compound, case, method, remark, result
bare W(110), "reaction Hf(NMe2)4 → C8H23HfN4* + H* (by C-H scission; Hf(NMe2)4 = tetrakis(dimethylamido)hafnium) at a full inhibitor layer of 2,2,6,6-tetramethyl-3,5-heptanedione (enol) (bound by Hthd → C11H19O2* + ½ H2; 1.3 per nm²), less one molecule per cell,, 1.48 nm² cell", rev-vdW-DF2//r2SCAN+rVV10, not checked against measurements, "saddle-point energy relative to the isolated reactants -2.34 eV; activation energy Ea referenced to the adsorbed state 0.38 eV; ΔETS, inhibited minus uninhibited surface, each at its best site 0.70 eV; reaction energy from the separated reactants to the adsorbed products -3.37 eV"
clean Ru(0001), "reaction Hf(NMe2)4 → C8H23HfN4* + H* (by C-H scission; Hf(NMe2)4 = tetrakis(dimethylamido)hafnium) at a full inhibitor layer of butanal (bound by butanal → C4H7O* + ½ H2; 3.8 per nm²), slab cell with a surface area of 1.57 nm²", rev-vdW-DF2//r2SCAN+rVV10, not checked against measurements, "saddle-point energy relative to the isolated reactants 0.73 eV; activation energy Ea referenced to the adsorbed state 1.36 eV; ΔETS, inhibited minus uninhibited surface, each at its best site 3.56 eV"
bare Mo(110), "reaction TaCl5 → TaCl4* + Cl* at a full inhibitor layer of butanethiol (bound by BuSH → C4H9S* + ½ H2; 5.9 per nm²), less one molecule per cell,, 1.54 nm² cell", rev-vdW-DF2//r2SCAN+rVV10, not checked against measurements; the top may be a constrained point on the way into the layer, saddle-point energy relative to the isolated reactants 0.14 eV
amorphous SiO2 with 4.1 OH/nm², "reaction O-H* + HfCpCl3 → O-HfCl3* + CpH (HfCpCl3 = trichloro(cyclopentadienyl)hafnium), slab cell with a surface area of 1.45 nm²", rev-vdW-DF2//r2SCAN+rVV10, r2SCAN+rVV10 missed its lab check on barriers; one patch of a glass that a learned potential made; the reference surface relaxed to a lower form; the slab has a lower form, saddle-point energy relative to the isolated reactants 0.17 eV
bare TiN(100) slab, "reaction [C4H9S]* + Ru(tmm)(CO)3 → [C4H9S]Ru(tmm)(CO)2* + CO (Ru(tmm)(CO)3 = tricarbonyl(trimethylenemethane)ruthenium) at a full inhibitor layer of butanethiol (bound by BuSH → C4H9S* + ½ H2; 5.6 per nm²), slab cell with a surface area of 1.78 nm²", r2SCAN+rVV10, "not checked against measurements; from a constrained structure, not a true saddle; the reference layer relaxed to a lower form", saddle-point energy relative to the isolated reactants 4.77 eV
amorphous Si3N4 with 4.3 NH2 and 4.3 NH per nm², "reaction N-H* + SiMe3(NHSiMe3) → N-SiMe3* + SiMe3(NH2) (SiMe3(NHSiMe3) = hexamethyldisilazane), 1.16 nm² cell", ωB97M-V//r2SCAN+rVV10 with a CCSD(T) cluster correction, r2SCAN+rVV10 missed its lab check on barriers; its edge-sharing tetrahedra may be unusually reactive; one patch of a glass that a learned potential made; the slab has a lower form, saddle-point energy relative to the isolated reactants 0.97 eV
amorphous HfO2 with 6.7 OH per nm², "reaction O-H* + HfCp(NMe2)3 → O-Hf(C5H5)(NMe2)2* + HNMe2 (HfCp(NMe2)3 = (cyclopentadienyl)tris(dimethylamido)hafnium) at a full inhibitor layer of iodoethane (bound by EtI → C2H5* + I*; 1.7 per nm²), 1.19 nm² cell", optB88-vdW//r2SCAN+rVV10, "not checked against measurements; from a constrained structure, not a true saddle; one patch of a glass that a learned potential made", "saddle-point energy relative to the isolated reactants -0.46 eV; activation energy Ea referenced to the adsorbed state 0.81 eV; ΔETS, inhibited minus uninhibited surface, each at its best site 1.27 eV"
clean Cu(111), "reaction Ta(NMe2)5 → Ta(NMe2)4* + NMe2* (Ta(NMe2)5 = pentakis(dimethylamido)tantalum) at a full inhibitor layer of acetylacetone (enol) (bound by Hacac → C5H7O2* + ½ H2; 2.7 per nm²), less one molecule per cell,, slab cell with a surface area of 1.48 nm²", optB88-vdW//r2SCAN+rVV10, "not checked against measurements; an unconfirmed saddle; the inhibitors move aside, over an unknown barrier", "saddle-point energy relative to the isolated reactants 0.59 eV; activation energy Ea referenced to the adsorbed state 1.79 eV; ΔETS, inhibited minus uninhibited surface, each at its best site 0.52 eV"